formula & space group & system & method & remark & result & measured \\
\hline
ordered LiTa$_{0.5}$Nb$_{0.5}$S$_{3}$ & #146 & neutral Nb antisite on the Li site (site 2 of 2), 30-atom supercell, referenced to the pure elements & MACE-MPA-0 (machine-learned potential) & - & formation energy 0.01 eV & - \\
MnCoSn$_{2}$ & #225 & (110) slab, d$_{slab}$ = 4.4 Å & PBEsol & not the ground state & surface energy 0.55 J/m2 & - \\
PdNiGe$_{2}$ & #31 & (100) slab, d$_{slab}$ = 3.6 Å & PBE & - & work function 4.81 eV & - \\
In2GaSb3 & P3m1 & (11-20) surface, 6.8 Å film & AM05 & - & computed smallest direct gap 0.556 eV & - \\
GaAl$_{2}$PAs$_{2}$ & #44 & (010) slab, d$_{slab}$ = 12.0 Å & SCAN & - & ionization potential 5.53 eV & - \\
Ba$_{3}$CdFe$_{2}$O$_{6}$ & #12 & - & SevenNet-l3i5 (machine-learned potential) & - & elastic Debye temperature 351.2 K & - \\
Ta$_{2}$O$_{5}$ & #59 & (010) slab, d$_{slab}$ = 19.7 Å & PBEsol & - & electron affinity 4.64 eV & Ta2O5 (phase not stated): electron affinity 3.3 eV \\
Pt & Fm-3m & (001) surface, 15.6 Å film & CHGNet 0.3.0 (machine-learned potential) & - & surface energy 1.28 J/m2 & Pt (Fm-3m): mean surface energy 2.28 J/m² (solid at melting point) \\
SbI3Cl8 & P-1 & Se substituting for I (next to 2 I), 16.7% Se & HSE06@PBE & - & computed gap between filled and empty levels 0.708 eV; net spin moment of the cell 0.999 μB; largest spin moment on one atom 0.158 μB & - \\
InAg$_{3}$O$_{2}$ & #166 & - & PBEsol & - & computed band gap 0.00 eV & - \\
GeSi$_{2}$ & #156 & - & HSE03 & - & computed smallest direct gap 1.752 eV & - \\
Mn$_{3}$PdTe$_{4}$ & #12 & - & PBE & - & lattice constant a 14.07 Å; lattice constant b 4.153 Å; lattice constant c 7.213 Å & - \\
LiIr$_{3}$ & #44 & - & optB88-vdW & doubtful: it includes the strain energy of another functional's geometry & formation energy -0.17 eV/atom & - \\
ordered GaSe$_{0.5}$S$_{0.5}$ & - & nanosheet & HSE06 & doubtful & ionization potential 6.47 eV & - \\
PdTa$_{2}$S$_{3}$TeSe$_{2}$ & - & nanosheet & PBE & doubtful & work function 5.27 eV & - \\
Zn4S3Se & P3m1 & neutral Zn vacancy (site 4 of 4), 32-atom cell & LDA & doubtful: the moment doesn't fit the electron count, so bands are partly filled on this k-mesh & net spin moment of the cell 0.553 μB; largest spin moment on one atom 0.078 μB & - \\
ordered Ta$_{0.5}$Nb$_{0.5}$P & #44 & - & PBE & - & lattice constant a 3.323 Å; lattice constant b 6.677 Å; lattice constant c 5.757 Å; density 8.732 g/cm³; mean distance to the nearest neighbour 2.542 Å; shortest distance between two atoms 2.542 Å & - \\
HfPtBi & I4mm & neutral Hf interstitial, 27-atom cell, from the pure elements & PET-OMat-S (machine-learned potential) & - & formation energy 1.49 eV & - \\
bct C & #139 & (101) slab, 10.8 Å film with H-terminated surfaces & LDA & - & surface energy relative to the bulk and H2 molecules -0.732 J/m² & - \\
ordered In$_{0.5}$Ga$_{0.5}$Bi & #115 & (001) slab, d$_{slab}$ = 19.0 Å & LDA & - & mean distance to the nearest neighbour 2.954 Å; distance between the film's outermost nuclei 18.09 Å; shortest distance between two atoms 2.910 Å & - \\
Si$_{3}$C & #156 & - & PBE+D3(BJ) & - & density of states within about 0.2 eV of the Fermi level 0.198 states/eV per atom; mean Fermi velocity 4.933 10⁵ m/s & - \\
ordered Ta$_{0.5}$Nb$_{0.5}$As$_{0.5}$P$_{0.5}$ & #8 & Zr-on-Nb substitution (next to 2 As and 4 P), 25% Zr-doped, at a (010) biaxial strain of -0.75% (ordered structure's axes) & r2SCAN & doubtful & density of states within about 0.4 eV of the Fermi level 0.299 states/eV per atom & - \\
ordered W$_{0.5}$Mo$_{1.5}$N & #44 & (100) slab, d$_{slab}$ = 8.4 Å & r2SCAN+rVV10 & - & work function 4.08 eV & - \\
L12 Fe$_{3}$Ge & - & (111) slab, d$_{slab}$ = 4.1 Å & PBE & - & density of states within about 0.2 eV of the Fermi level 1.031 states/eV per atom; spin polarisation near the Fermi level -51.82 %; largest spin moment on one atom 2.306 μB & - \\